First-principles data

crystal	system	functional	remark	lower bound on the orders of magnitude by which uptake is faster on Mo(110) than on AlN at 250 °C	lower bound on the orders of magnitude by which uptake is faster on Mo(110) than on AlN at 400 °C	lower bound on the orders of magnitude by which uptake is faster on Mo(110) than on AlN at 550 °C	upper limit of log10(R_Mo(110)/R_AlN) for uptake at 250 °C	upper limit of log10(R_Mo(110)/R_AlN) for uptake at 400 °C	upper limit of log10(R_Mo(110)/R_AlN) for uptake at 550 °C
adsorbate-free Mo(110) paired with AlN(0001) bearing one NH₂ or NH₃ on each surface Al atom in a 3:1 ratio	initial uptake of MoO2Cl2 after the inhibitor aniline (100 Pa; a full layer wherever it stays), precursor at 10 Pa	transition-state theory on rev-vdW-DF2//r2SCAN+rVV10 (no better than guessing on published processes)	this method missed its lab check on sticking probabilities; first steps on ideal surfaces, not a film's selectivity; the limits are for a further step that takes 1 s or no time; this approach missed its lab check on selectivity; uptake on AlN is rough; uptake on Mo(110) may be too high	-8.1	-6.1	-4.9	5.1	4.1	3.5